1. ScAl7N8 (Cm), aluminum-site tantalum, atomically ordered alloy, substitution at the 2a Wyckoff site, 4 neighbouring N atoms, average site–N distance 1.91 Å: DFT-r2SCAN (remark: the spin is unsure) number of unpaired electrons in the +2 charge state 0.0, number of unpaired electrons in the +1 charge state 1, number of unpaired electrons in the -2 charge state 2, local magnetic moment on the Ta atom in charge state +1, within its PAW sphere 0.61 Bohr magnetons, local magnetic moment on the Ta atom in charge state -2, within its PAW sphere 0.76 Bohr magnetons
2. Dy2O3 (Ia-3), interstitial Li: DFT-r2SCAN (remark: a lower state may be missing) number of unpaired electrons in the +1 charge state 0.0, number of unpaired electrons in the 0 charge state 1